DFT results

Calculations on the reaction Ru(acac)2(CO)2 → Ru(acac)2(CO)* + CO (Ru(acac)2(CO)2 = bis(acetylacetonato)dicarbonylruthenium) on methylated amorphous SiO2 as a model for SiOCH, with 2.8 Si–CH3 nm⁻² and 1.4 OH nm⁻² (10 Pa gas pressure, 1.45 nm² cell) with transition-state theory on rev-vdW-DF2//r2SCAN+rVV10 (remark: this method missed its lab check on sticking probabilities; one patch of a glass that a learned potential made; the slab may have a lower form; with estimated vibrations) yield a log10 of the rate constant of the reaction from the adsorbed state in s⁻¹ (250 °C) of -5.0.